HSE06-D3(BJ)//r2SCAN+rVV10 with a ωB97M-V cluster correction predicts that the etch step (*O)2SiF2 + FNO(g) → (*O)SiF3 + *ONO (FNO breaking the Si-O back bond) on (0001)-oriented α-quartz (SiO2) with 9.7 × 10¹⁴ geminal surface hydroxyls per cm² (in-plane cell area of 1.44 nm²) (remark: r2SCAN+rVV10 missed its lab check on barriers; a lower path may exist) has an energy barrier from the adsorbed reactants to the transition state of 1.11 eV, a transition-state energy relative to the separated reactants of 0.79 eV and a backward activation energy E_a,b of 0.23 eV.